Calculated properties

Crystal & Space group & Case & Functional & Result \\
\hline
YSc$_6$AlN$_8$ & C2/m & ε_[001] = -0.8%, uniaxial & GGA-PBE & longest distance from Sc to its first shell of neighbours 2.311 Å; mean transverse strain 0.213 % \\
ordered Sc$_{0.5}$In$_{0.5}$N & C2/m & biaxial ε$_∥$ = -1.5%, (001) plane & GGA-PBEsol & longest distance from Sc to its first shell of neighbours 2.299 Å; strain normal to the (001) plane 1.234 % \\
ordered Sc$_{0.6}$In$_{0.2}$Ga$_{0.2}$N & Cm & biaxial ε$_∥$ = +1.2%, (001) plane & GGA-PBEsol & longest distance from Sc to its first shell of neighbours 2.289 Å; strain normal to the (001) plane -0.935 % \\
YSc$_2$N$_3$ & C2/m & ε_[010] = +0.75%, uniaxial & LDA & longest distance from Sc to its first shell of neighbours 2.292 Å; mean transverse strain -0.151 % \\
ordered Y$_3$Sc$_{0.5}$Al$_{0.5}$N$_4$ & P2/m & ε_[100] = +1%, uniaxial & GGA-PBEsol & longest distance from Sc to its first shell of neighbours 2.345 Å; mean transverse strain -0.226 % \\
YSc$_6$InN$_8$ & C2/m & at p = 6 GPa & GGA-PBE & longest distance from Sc to its first shell of neighbours 2.308 Å; change in volume -2.977 % \\
MgScGe$_2$ & Amm2 & biaxial ε$_∥$ = -1.6%, (001) plane & GGA-PBEsol & longest distance from Sc to its first shell of neighbours 2.998 Å; strain normal to the (001) plane 0.767 % \\
ordered Sc$_{0.75}$Al$_{0.25}$N & Cmmm & ε_[001] = +2%, uniaxial & LDA & longest distance from Sc to its first shell of neighbours 2.240 Å; mean transverse strain -0.409 % \\
LaScAl$_2$O$_6$ & Imm2 & - & GGA-PBEsol & longest distance from Sc to its first shell of neighbours 2.166 Å \\
ordered Sc$_{0.875}$Al$_{0.125}$N & C2/m & ε_[100] = +1.2%, uniaxial & GGA-PBEsol & longest distance from Sc to its first shell of neighbours 2.301 Å; mean transverse strain -0.257 % \\
LaYSc$_2$O$_6$ & Cm & biaxial ε$_∥$ = +2%, (001) plane & LDA & longest distance from Sc to its first shell of neighbours 2.242 Å; strain normal to the (001) plane -2.379 % \\
YScGaN$_3$ & Imm2 & - & GGA-PBEsol & longest distance from Sc to its first shell of neighbours 2.336 Å \\
Sc$_2$In$_3$AlN$_6$ & Pmm2 & at p = 8 GPa & GGA-PBEsol & longest distance from Sc to its first shell of neighbours 2.251 Å; change in volume -3.637 % \\
ScHO$_2$ & Cmc2$_1$ & at p = 2 GPa & r²SCAN+D3(BJ) & longest distance from Sc to its first shell of neighbours 2.150 Å; change in volume -2.316 % \\
BaScInSi2 & Cmmm & -1.2% biaxial strain in the (001) plane & GGA-PBE & longest distance from Sc to its first shell of neighbours 2.885 Å; strain normal to the (001) plane 1.428 % \\
YScInN$_3$ & C2/m & at p = 16 GPa & r²SCAN & longest distance from Sc to its first shell of neighbours 2.310 Å; change in volume -7.181 % \\
Sc$_3$TaO$_7$ & C222$_1$ & biaxial ε$_∥$ = +1.6%, (010) plane & GGA-PBEsol & longest distance from Sc to its first shell of neighbours 2.408 Å; strain normal to the (010) plane -0.862 % \\
Sc4AlN5 & C2/m & +1% biaxial strain in the (010) plane & GGA-PBE & longest distance from Sc to its first shell of neighbours 2.324 Å; strain normal to the (010) plane -0.437 % \\
Sc3InN4 & C2/m & at 6 GPa & GGA-PBE & longest distance from Sc to its first shell of neighbours 2.272 Å; change in volume -2.947 % \\